Computed values

Q: What does r2SCAN+rVV10 give for the band of the rock of CH3 bonded to O (6 modes per cell) at the reacting site before the step O-Hf(OMe)3* → O-HfH(OMe)2* + H2C=O (earlier: Hf(OMe)4 monomer binds at O-H and loses OMe as MeOH) on Q³ α-cristobalite SiO2(101) surface (4.9 SiOH nm⁻²) (slab model with a cell area of 1.6 nm²) (remark: not checked against measurements)?
A: The infrared intensity (per cell, field normal to the surface) is 6.8 km/mol.